## tetragonal SnAlAgS₄ (space group #82)
TASK results
effective mass of electrons: 0.40 m_e

## Rb2ZnO2 (space group I4/mmm)
OFR2 results
effective mass of electrons: 0.55 m_e

## triclinic SnAgBr₃ (space group #1)
TASK results
effective mass of electrons: 0.53 m_e

## orthorhombic ordered AlP₀.₅As₀.₂₅Sb₀.₂₅ (space group #38)
N12 results
effective mass of electrons: 0.28 m_e